Calculated properties

rhombohedral PbPtF<sub>6</sub> (No. 166) was studied in HSE06 under pressure (with r²SCAN's cells and pressures), where its least direct HSE06 gap's slope with the logarithm of the volume equals -1.36 eV.
Within HSE06 under pressure (with r²SCAN+rVV10's cells and pressures), CsYMgTe3 (Cmcm) is found to have a least direct HSE06 gap's slope with the logarithm of the volume of 1.44 eV.